Sr2ZnIrO6 (strontium zinc iridium oxide) in #14 by DFT-r2SCAN => magnetic moment 0.0 μB/atom
SbTe in #164 by r2SCAN+D4 => bulk modulus 30 GPa